monoclinic RhSbAs (P2_1/c), bands: hse06, direction: fastest, kelvin: 300, field: 100, length: 50, height: 0.085 by ensemble Monte Carlo (on r2SCAN's valleys corrected by HSE06, with an input set by hand) (remark: with an input chosen by hand) -> Monte Carlo electron mobility along the field 510 cm² V⁻¹ s⁻¹